First-principles data

AbbA BccB CaaC polytype of 3-layer InSe, sites labeled bottom to top, uppercase for anions and lowercase for cations / rev-vdW-DF2 (remark: not checked against measurements; sensitive to the choice of valence shells) / layer-layer binding energy per vdW interface: 15.87 meV Å⁻²
a stack of MoSe2, WSe2 and WSe2 (bottom to top) in AbA BcB CaC stacking, sites lettered from the bottom, anions in capitals, strained to a common lattice / rev-vdW-DF2 (remark: not checked against measurements; sensitive to the choice of valence shells) / layer-layer binding energy per vdW interface: 22.39 meV Å⁻²
parallel bilayer WGe2N4, AbBcBbA BcCaCcB → AbBcBbA CaAbAaC sliding, sites labeled bottom to top, uppercase for anions and lowercase for cations / optB86b-vdW (remark: not checked against measurements; this method probably binds layers somewhat too strongly) / layer-layer binding energy: 26.35 meV Å⁻² / sliding activation barrier E_a: 15.18 meV per unit cell / area-normalized sliding barrier: 1.935 meV Å⁻²
MoSSe homobilayer with atomic sequence Se-Mo-S-S-Mo-Se from the bottom, on the sliding pathway from AbA BcB to AbA CaC, biaxial strain ε = -2%, site order: bottom to top, uppercase = anion / DFT (LDA) (remark: not checked against measurements; the LDA lacks long-range dispersion) / layer-layer binding energy: 13.05 meV Å⁻²
SnSSe(Se-Sn-S)/SnS2 on sliding AbC AcB → AbC BaC, SnSSe on top and its atoms listed from the bottom, site letters run upward, cations lowercase and anions uppercase, layers constrained to equal in-plane lattice constants / DFT (LDA) (remark: not checked against measurements; the LDA lacks long-range dispersion) / areal interlayer binding energy of the AbC AcB stacked bilayer: 11.86 meV Å⁻²
bilayer heterojunction with a HfS2 top layer and a polar CuGaP2Se6 bottom layer, √3×√3 HfS2 on the Cu-free side of the 1×1 polar layer, rotated 30°, polar layer strained to match and polarized away from the interface / optB86b-vdW (remark: not checked against measurements; rough, as the gap is nearly or fully closed; the polarity is only the starting one, as the polar layer doesn't keep both; sensitive to the choice of valence shells) / layer-layer binding energy: 23.24 meV Å⁻² / interlayer distance between facing atomic planes: 3.070 angstrom
a bilayer of SnSSe (S-Sn-Se from the bottom) sliding from AbC AbC to AbC BcA stacking, sites lettered from the bottom, anions in capitals / DFT (LDA) (remark: not checked against measurements; the LDA lacks long-range dispersion) / interlayer binding energy in AbC AbC stacking: 12.44 meV Å⁻²
SnS2/In2Te3 heterobilayer with polar α-In2Se3-type In2Te3, 2×2 SnS2 on the tetrahedral side of a √3×√3 polar layer strained to match, 30° twist, P toward SnS2 / rev-vdW-DF2 (remark: not checked against measurements; rough, as the gap is nearly or fully closed; sensitive to the choice of valence shells) / layer-layer binding energy: 14.52 meV Å⁻² / interlayer distance between facing atomic planes: 3.420 angstrom
parallel HfS2-on-ZrS2 heterobilayer sliding from the AbC AbC to the AbC BcA configuration, site letters run upward, cations lowercase and anions uppercase, layers constrained to equal in-plane lattice constants / optB86b-vdW (remark: not checked against measurements; this method probably binds layers somewhat too strongly) / interlayer binding energy in AbC AbC stacking: 22.05 meV Å⁻² / energy barrier for sliding out of AbC AbC stacking: 29.39 meV per unit cell / sliding energy barrier per unit area, starting from AbC AbC stacking: 2.572 meV Å⁻² / sliding activation energy out of AbC BcA stacking: 2.80 meV per unit cell
bilayer of MoSiGeN4 (N-Ge-N-Mo-N-Si-N from the bottom) on MoSi2N4 sliding from AbBcBbA BaAcAaB to AbBcBbA CbBaBbC stacking, site letters run upward, cations lowercase and anions uppercase, layers constrained to equal in-plane lattice constants / optB86b-vdW (remark: not checked against measurements; this method probably binds layers somewhat too strongly) / interlayer binding energy (in AbBcBbA BaAcAaB stacking): 28.35 meV/Å² / sliding barrier (out of AbBcBbA BaAcAaB stacking): 35.75 meV per unit cell / sliding barrier per area (out of AbBcBbA BaAcAaB stacking): 4.819 meV/Å² / sliding barrier (out of AbBcBbA CbBaBbC stacking): 1.09 meV per unit cell
a bilayer of GaSe-type GaInSe2 (Se-Ga-In-Se from the bottom) on SnSe2 sliding from AbC AccA to AbC BaaB stacking, sites lettered from the bottom, anions in capitals, strained to a common lattice / DFT (LDA) (remark: not checked against measurements; the LDA lacks long-range dispersion) / interlayer binding energy (in AbC AccA stacking): 10.86 meV/Å²
an antiparallel bilayer of CdCl2 on SnSe2 sliding from AbC AcB to AbC BaC stacking, sites lettered from the bottom, anions in capitals, strained to a common lattice / optB86b-vdW (remark: not checked against measurements; sensitive to the choice of valence shells) / areal interlayer binding energy of the AbC AcB stacked bilayer: 16.67 meV Å⁻² / E_b for sliding out of AbC AcB stacking: 14.03 meV per unit cell / energy barrier per unit area for interlayer sliding away from AbC AcB stacking: 1.106 meV Å⁻² / E_b for sliding out of AbC BaC stacking: 13.47 meV per unit cell / maximum interlayer shear stress for sliding out of AbC AcB stacking: 248 MPa
PtSSe (Se-Pt-S from the bottom) on PtSe2 bilayer sliding from AbC AbC to AbC BcA stacking, site letters run upward, cations lowercase and anions uppercase, layers constrained to equal in-plane lattice constants / optB86b-vdW (remark: not checked against measurements; sensitive to the choice of valence shells) / interlayer binding energy in AbC AbC stacking: 24.14 meV Å⁻² / energy barrier for sliding out of AbC AbC stacking: 42.51 meV per unit cell / sliding energy barrier per unit area, starting from AbC AbC stacking: 3.652 meV Å⁻² / sliding activation energy out of AbC BcA stacking: 10.38 meV per unit cell / max. interlayer shear stress τ_max leaving AbC AbC stacking order: 861 MPa
5L WS2 (AbA BcB CbC AcA CaC), sites labeled bottom to top, uppercase for anions and lowercase for cations / rev-vdW-DF2 (remark: not checked against measurements; this method probably binds layers somewhat too strongly) / layer-layer binding energy per vdW interface: 22.71 meV Å⁻²